First-principles data

* tetragonal Ag2MgGeTe4 (space group I-4, #82): r2SCAN formation enthalpy -0.33 eV atom⁻¹
* tetragonal barium calcium telluride (BaCaTe2) (space group P4/mmm, #123): r2SCAN+SOC atomic volume 38.8 Å3/atom
* monoclinic Tl3In2Cl2Br3 (space group Cm, #8), biaxially strained by -1.2% in the (001) plane: r2SCAN (remark: without LO-TO splitting) highest-frequency Γ mode without LO–TO splitting 127 1/cm
* trigonal cesium scandium cadmium chloride (CsScCdCl6) (space group P312, #149): PBEsol formation enthalpy -1.85 eV atom⁻¹
* Ba2RuTlO6 (space group Fm-3m): LDA (remark: not the ground state) theoretical energy band gap 0.00 eV
* monoclinic cobalt telluride (CoTe5) (space group P2/m, #10), under 3 GPa: PBEsol longest Te–X distance (X = first-shell neighbor) 3.098 Å, ΔV/V -5.260 %
* trigonal cadmium mercury zinc selenide (CdHgZn2Se4) (space group P3m1, #156), under 4 GPa: r2SCAN (remark: without LO-TO splitting) highest-frequency Γ mode without LO–TO splitting 246 1/cm
* orthorhombic TiNb2Mo3 intermetallic (space group Cmmm, #65): PET-OMat-S (machine-learned potential) formation enthalpy -0.06 eV atom⁻¹